[r²SCAN+rVV10 with HSE06 band edges] cubic LiBr(100) grown on cubic Cu₃NbSe₄(100): valence band discontinuity ΔEv (positive if higher in LiBr) = -1.66 eV, conduction band discontinuity ΔEc (positive if higher in LiBr) = 2.33 eV
[r²SCAN+rVV10 with HSE06 band edges] monoclinic InNbO₄(010) grown on hexagonal GaN(101̄0): valence band discontinuity ΔEv (positive if higher in InNbO₄) = -2.04 eV, conduction band discontinuity ΔEc (positive if higher in InNbO₄) = -0.373 eV
[r²SCAN+rVV10] monoclinic Ga₄GeO₈(201̄) covered by cubic TiN(100): minimum distance across the interface d_min = 2.11 Å, dipole potential step across the interface = -2.57 eV
[r²SCAN+rVV10 with HSE06 band edges] cubic MgS(100) grown on tetragonal Zr₃GeO₈(001): valence band discontinuity ΔEv (positive if higher in MgS) = 2.27 eV, conduction band discontinuity ΔEc (positive if higher in MgS) = 0.394 eV
[r²SCAN+rVV10] tetragonal Ba₂ZrO₄(001) covered by TiO₂(100) (P4₂/mnm): work of separation W_sep = 0.428 J m-2, minimum distance across the interface d_min = 2.95 Å, dipole potential step across the interface = 1.36 eV
[r²SCAN+rVV10] 1L-WSe₂ supported on WSi₂(110): work of separation without relaxation = 0.652 J m-2, interlayer distance = 2.92 Å, work function Φ of the contact = 4.32 eV, vacuum level with the sheet relative to that without it = -0.194 eV
[r²SCAN+rVV10] monoclinic HfO₂(101̄) covered by fcc Co(110) (remark: this method failed a lab check: work of separation): work of separation W_sep = 2.10 J m-2
[r2SCAN] Ta3AlC2 [P63/mmc]: G = 171 GPa, E = 413 GPa
[r2SCAN] L12 Ni₃Ti: G = 107 GPa, E = 275 GPa
[r²SCAN+rVV10 with HSE06 band edges] 1L-PtSTe/1L-Mo₀.₂₅W₀.₇₅S₂ (remark: this method failed a lab check: barrier for holes): valence band discontinuity ΔEv (positive if higher in Mo₀.₂₅W₀.₇₅S₂) = -0.924 eV
[HSE06 + SOC] junction between Ge and Si₀.₈₇₅Sn₀.₁₂₅, strained to Ge (110): conduction band discontinuity ΔEc (positive if higher in Si₀.₈₇₅Sn₀.₁₂₅) = -0.307 eV, valence band discontinuity ΔEv (positive if higher in Ge) = 0.408 eV, computed band gap of Ge = 0.716 eV, computed band gap of Si₀.₈₇₅Sn₀.₁₂₅ = 0.817 eV
[r2SCAN] PZr₃ [Pnma], (121) face: surface energy σ = 1.9 J m-2